At the DFT-r2SCAN level, Mg3Se2S (space group Cmc21) shows a density of 2.91 g/cm³, an energy above competing phases of 10 meV/atom and a cohesive energy of 3.72 eV/atom.

According to DFT-r2SCAN, cubic rubidium tantalum oxide (RbTaO3) (space group Pm-3m, no. 221) has a density of 7.96 g/cm³, an energy above competing phases of 24 meV/atom and a cohesive energy of 6.28 eV/atom.